We ran optB86b-vdW on Sc$_{6}$TaTe$_{7}$I$_{7}$ [R32, no. 155] and found that its ΔH$_{f}$ is -1.04 eV/atom.
We ran r²SCAN on Ti2SnN [Cmcm] and found that its crystallographic density D$_{x}$ is 5.86 g/cm^3, its E$_{compound}$ − E$_{competing}$ phases is 104 meV atom⁻¹, its cohesive energy E$_{c}$ is 5.42 eV/atom and its density of states at the Fermi level is 0.70 per eV per atom.